Fe₄PtPdNi₂ (Cmmm), at 10 GPa
functional: DFT-PBEsol
longest distance from Pt to its first shell of neighbours: 2.580 Å
change in volume: -4.089 %

AlVO₄ (I4₁/amd), on the lattice of ScVO4
functional: AM05
calculated band gap: 2.6 eV